Simulation summary

cubic zirconium mononitride (Fm-3m, No. 225), isotropic in-plane tensile strain, (100) orientation, out-of-plane lattice spacing optimized by r²SCAN → distance between the Zr-N neighbours that the load stretches most (at 0% biaxial strain) 2.293 Å, distance between the Zr-N neighbours that the load stretches most (at 0.8% biaxial strain) 2.311 Å, distance between the Zr-N neighbours that the load stretches most (at 2% biaxial strain) 2.339 Å, distance between the Zr-N neighbours that the load stretches most (at 4% biaxial strain) 2.385 Å, distance between the Zr-N neighbours that the load stretches most (at 6% biaxial strain) 2.431 Å, distance between the Zr-N neighbours that the load stretches most (at 8% biaxial strain) 2.476 Å